PBEsol run on hcp Al(10-11) surface, d_slab = 6.5 Å finished: work function Φ = 4.19 eV [measured: Al (Fm-3m): work function 4.1 eV (typical value)]
HSE06 run on MgIrNiGa (F-43m) finished: N(E) within ~0.4 eV of EF = 0.317 states/eV per atom
r²SCAN run on Mg₄Cd₆Se₃STe₆ (C2, #5) finished: reciprocal of the direction-averaged inverse hole effective mass = 0.389 m_e, mixing energy relative to Mg₂Cd₃Se₂Te₃ and Mg₂Cd₃S₂Te₃ in the I-4m2 structure = 0.451 meV/atom
LDA run on NbMoTi₂O₈ (C222, #21) (remark: doubtful: it includes the strain energy of another functional's geometry) finished: heat of formation = -2.90 eV atom⁻¹
r²SCAN+SOC run on TaReSi (P31m, #157), point defect Re_Si⁰ (6-fold site), 27-atom simulation cell, with respect to the elemental phases finished: ΔEf = 2.57 eV
r²SCAN run on Pt₂Sn₅ (R-3m, #166) finished: N(E) within ~0.2 eV of EF = 0.351 states/eV per atom
HSE06 run on MoRu₂Co (P-6m2, #187) (remark: doubtful: it includes the strain energy of another functional's geometry) finished: heat of formation = 0.17 eV atom⁻¹
HSE06 run on Ba₂LaAu(110) surface (P4mm, #99), d_slab = 11.1 Å finished: N(E) within ~0.2 eV of EF = 1.014 states/eV per atom
HSE06 run on La₃PSe₂(010) surface (C2/m, #12), d_slab = 12.7 Å finished: calculated energy gap = 0.00 eV
LDA run on ZrNiCu4 (F-43m) finished: N(E) within ~0.4 eV of EF = 0.501 states/eV per atom
HSE06 run on RbZnP (P6₃/mmc, #194) finished: lattice parameter a = 4.113 Å, c lattice constant = 10.89 Å, mass density = 3.785 g/cc, mean nearest-neighbour distance = 2.787 Å, shortest interatomic distance d_min = 2.375 Å
PBEsol run on LaPtSbO6 (P312) finished: V/N = 13.8 Å3/atom